First-principles data

non-crystalline Ga₂O₃, Ga atom (with a share of the trapped electrons; neighbours O at 1.86, 1.92 and 1.96 Å; nearest metal Ga at 2.49 Å; 1.59 Å from the defect) at an O vacancy (charge 0; the missing O was bonded to 3 Ga; nearest metals Ga at 1.6 Å, Ga at 1.6 Å, Ga at 1.9 Å, Ga at 3.4 Å and Ga at 3.5 Å) by DFT (r2SCAN) (remark: such values missed their lab check; a learned potential made the glass) => ⁷¹Ga QCC (C_Q) -20.1 MHz, quadrupolar asymmetry 0.61
a-InGaZnO (In:Ga:Zn = 10:1:1), O atom (bonded to 3 In; 3.07 Å from the defect) at an O vacancy holding one H (charge +1; as H on metal; the missing O was bonded to 3 In; nearest metals In at 2.1 Å, In at 2.2 Å, In at 2.3 Å, In at 3.5 Å and In at 3.8 Å) by DFT (r2SCAN) (remark: not checked against measurements; a learned potential made the glass; without the cell's charged background, about 0.2 eV higher per unit of positive charge; with the core hole its sign may differ) => initial-state ΔBE(O 1s) vs. the O mean in the defect-free film 0.13 eV, O 1s binding energy shift in the initial-state approximation, relative to the same atom without the defect 0.11 eV
polar dissociation of an isolated PdO₂ molecule to PdO⁺ and O⁻ by electron impact by r²SCAN-D4//ωB97X-D3(BJ) (remark: not checked against measurements; a ground state's spin is unsure) => thermochemical threshold at 0 K 10.54 eV
pseudomorphic Ir on Al(110), 2 monolayers by r²SCAN+rVV10 (remark: the first layer mixes with or tears the substrate; a form with a torn or sheared substrate is lower) => vacuum level relative to the Fermi level 5.17 eV, shortest bond from the contact layer to a substrate Al atom 2.62 Å, size of the outermost atomic layer's Hirshfeld spin moment, per atom 0.37 Bohr magnetons, first moment of the top layer's d-projected DOS relative to EF -2.25 eV
hydroxylated monoclinic HfO2(-111), with 2.3 terminal OH and 2.3 bridging OH per nm², reaction O-H* + O-Hf(OMe)3* → (O)2Hf(OMe)2* + MeOH (later ligand exchange; following O-H* + Hf(OMe)4 → O-Hf(OMe)3* + MeOH; the grafted Hf is bonded to two O of the surface), 1.31 nm² cell by HSE06-D3(BJ)//r²SCAN+rVV10 (remark: not checked against measurements) => ΔE_rxn (separated products) 3.51 eV, reaction energy to separated products at the most favourable site found 2.25 eV, ΔE(ads. products), pre-desorption reaction energy 1.91 eV, energy needed to release the adsorbed product into the gas phase 1.59 eV
the reactant complex of the gas-phase ligand exchange IrCp(CO)2 + AlH3 → IrH(CO)2 + AlH2Cp, singlet by PBE0-D3(BJ)//ωB97X-D3(BJ) (remark: not checked against measurements) => relative enthalpy ΔH at 298 K (isolated reactants taken as zero) -82.5 kJ/mol
Pca2_1 HfO₂:W with 6.25% W and 3.12% charge-compensating vacancies, both on the cation sublattice, 0 GPa, Hf₂₉W₂O₆₄ quasirandom supercell, single configuration by DFT (PBEsol) => mean static dielectric constant at fixed strain 23.6, long-axis (a) static dielectric constant, strain-clamped 21.5, static relative permittivity εr along the b axis at constant strain 24.9, static dielectric constant along the polar c axis at fixed strain 24.4
AlSb (F-43m), P on Al's site, neutral, 1e20 defects/cm³ by HSE06 (partly with r²SCAN force constants) + T-matrix and Boltzmann transport (remark: the same calculation in r2SCAN missed its lab check; from a small supercell, whose images affect the defect strongly) => average rate of phonon scattering by defects at 0.5 THz from bond-stiffness changes alone 0.77 ns⁻¹, average rate of phonon scattering by defects at 1 THz from bond-stiffness changes alone 30 ns⁻¹, average rate of phonon scattering by defects at 1.5 THz from bond-stiffness changes alone 230 ns⁻¹, average rate of phonon scattering by defects at 2 THz from bond-stiffness changes alone 80 ns⁻¹, average rate of phonon scattering by defects at 3 THz from bond-stiffness changes alone 51 ns⁻¹
wurtzite-type ZnO with cadmium substituted on 25% of the cation sites, single-domain (0001) epitaxial film, +1% biaxial strain, alloy modeled by one Zn₃₆Cd₁₂O₄₈ SQS by DFT (LDA) (remark: not checked against measurements; the gap is narrow, which makes responses unsure) => e33 1.58 C/m2, e31 -0.62 C/m2, e15 -0.51 C/m2, e31,f -1.62 C/m2
surface reaction CHNH₂_ads → NH₂_ads + CH_ads over Rh(111) by rev-vdW-DF2 => r(C···N) of the scissile bond in the transition structure 2.11 Å, transition-state imaginary-mode wavenumber with immobile slab atoms, sign dropped 483 cm⁻¹, net adsorbate charge at the transition state from Bader analysis -0.34 e, ΔZPE‡ (forward) -0.12 eV
amorphous SiO2 of low density, one He atom, at one cell's lowest site, centred 3.08 Å from the nearest atom of the undisturbed glass, closest contact He to O 3.09 Å by PBE0-D3(BJ) on r²SCAN+rVV10 geometries (remark: not checked against measurements; the glass is a bond-switching model) => E_sol (vs. free gas, < 0 if bound) -0.04 eV
organosilica glass (SiCOH) with Si:CH3 = 3:1 (model composition Si₃₀C₁₀O₅₅H₃₀), reaction Si-O + H2O → Si-OH + H-O of one molecule with one Si-O bond, attack on Si bonded to 3 O and 1 C, cleaving one 1.64 Å bond to O that bridges 2 Si at 124°, site chosen for low TS energy by r²SCAN on r²SCAN+rVV10 geometries (remark: the same calculation in r2SCAN+rVV10 missed its lab check on reaction energies; the glass is a bond-switching model) => net reaction energy E_rxn (reference: molecule in vacuum and empty glass matrix, negative values favorable) -0.18 eV